Calculated properties

formula, space group, case, functional, calculated bandgap energy [eV]
monoclinic WTi3O8, No. 8, "ε_biax = -2.4% in the (001) plane, all other strains zero", DFT (LDA), 0.00